Computed values

Q: What does DFT (PBEsol) give for SiGe (P-6m2) (at 3 GPa)?
A: The average volume per atom is 20.5 Å^3/atom.